DFT results

[PBE+D3(BJ)] monoclinic ordered MoS₁.₇₅Te₀.₂₅ (space group Pm), Re_Mo (site 3 of 4), Re doping level: 25%: cell parameter a = 5.502 angstrom, lattice parameter b = 3.154 angstrom, lattice parameter c = 12.43 angstrom, doped-site bond distance d_avg, averaged over the 6 nearest neighbours = 2.498 angstrom, relative variation of the volume per atom = -1.009 %
[PET-MAD-S 1.6+D3(BJ) (machine-learned potential)] CsKH2F4 (space group I422): atomic volume = 15.9 Å³ per atom